{"formula": "PH3 adsorbed on α-cristobalite SiO2(101) with 2.4 –OSi(CH3)3 and 2.4 –OH per nm²", "case": "coverage 0.61 per nm², intact", "xc": "r2SCAN+rVV10", "remark": "one of several forms of this termination", "smallest interatomic distance between non-bonded adsorbate P and surface H atoms [Å]": 2.50, "largest Δr(P–H) upon adsorption [Å]": -0.006}